We ran r2SCAN meta-GGA on the (001) surface of CuCd2(PO4)2 in P-1 (ending in O over O and Cd) and found that its surface energy per unit area is 0.46 J m-2.
When the (001) surface of YPt2B2C in I4/mmm (ending in half a plane of Pt over B) is calculated with r2SCAN meta-GGA, the surface energy per unit area is 1.67 J m-2.